Simulation summary

## Br6 Mo1 in R3̄, at 8 GPa
rVV10 results
volume: 23.7 Å³ per atom

## TaTiW8 in P-1
EAM (force field) results
volume: 16.2 Å³ per atom

## InAlP2 in I-42d, +3% biaxial strain in the (001) plane
DFT-HSE06 results
volume: 23.5 Å³ per atom

## Cd1 Cl2 O2 Pb1 Sr1 in Cm
DFT-r2SCAN results
volume: 21.6 Å³ per atom

## B3 W2 in Imm2
DFT-HSE06 results
volume: 9.6 Å³ per atom

## Al1 N4 Sc2 Y1 in R3̄m, at 3 GPa
PET-OMat-S (machine-learned potential) results
volume: 11.4 Å³ per atom

## Cu1 Te2 Ti6 in P6̄2m
PET-OMAD-S (machine-learned potential) results
volume: 17.1 Å³ per atom

## Cl2 K1 in C2/m
DFT-r2SCAN results
volume: 32.1 Å³ per atom